According to DFT-r2SCAN, A15 GaNb3 (Pm-3n) (remark: has imaginary modes) has a most imaginary phonon frequency of -54 cm-1 and a highest phonon frequency of 207 cm-1.